- O vacancy close to the SiO$_{2}$/Si$_{0.75}$Ge$_{0.25}$(001) interface, with unstrained Si$_{0.75}$Ge$_{0.25}$, distance to interface 1 = 3.1 Å, in a-SiO$_{2}$, Si coordination number 2: HSE06 (remark: one site in one model; one charge is only metastable; not converged with the cell's size; this method missed its lab check) thermodynamic charge-state transition energy (+2/+1) from the valence band top of Si$_{0.75}$Ge$_{0.25}$ -0.46 eV, distance below the Si$_{0.75}$Ge$_{0.25}$ CBM of the Fermi level at which charge states +2 and +1 have equal formation energy 1.46 eV, trap energy E$_{T}$ − E$_{V}$ for the +2/+1 transition, with respect to the a-SiO$_{2}$ valence band 3.66 eV, E$_{c}$ − E(+2/+1), amorphous SiO$_{2}$ 3.81 eV, thermodynamic charge-state transition energy (+2/0) from the valence band top of Si$_{0.75}$Ge$_{0.25}$ -1.43 eV, distance below the Si$_{0.75}$Ge$_{0.25}$ CBM of the Fermi level at which charge states +2 and 0 have equal formation energy 2.44 eV
- interstitial Ge near the interface of HfO2/SiO2 on Si0.75Ge0.25(001) strained to Si, 0.9 Å into the Si0.75Ge0.25 from interface 4, the lower (001) face of Si0.75Ge0.25 against SiO2, bonded to 3 O at charge +2, bonded to 2 Si at charge -1: HSE06 (remark: one site in one model; one charge is only metastable; this method missed its lab check) thermodynamic charge-state transition energy (+1/0) from the valence band top of Si$_{0.75}$Ge$_{0.25}$ -0.19 eV, distance below the Si$_{0.75}$Ge$_{0.25}$ CBM of the Fermi level at which charge states +1 and 0 have equal formation energy 1.10 eV, trap energy E$_{T}$ − E$_{V}$ for the +1/0 transition, with respect to the a-HfO$_{2}$ valence band 3.31 eV, E$_{c}$ − E(+1/0), amorphous HfO$_{2}$ 2.24 eV, trap energy E$_{T}$ − E$_{V}$ for the +1/0 transition, with respect to the a-SiO$_{2}$ valence band 3.88 eV, E$_{c}$ − E(+1/0), amorphous SiO$_{2}$ 3.59 eV
- N on Si's site near the interface of pseudomorphic Si0.75Ge0.25 on Si(001), Si side of interface 1, 3.7 Å in, site bound to 4 Si: TASK (remark: one site in one model; the same calculation in HSE06 missed its lab check) thermodynamic charge-state transition energy (0/-1) from the valence band top of Si$_{0.75}$Ge$_{0.25}$ 0.53 eV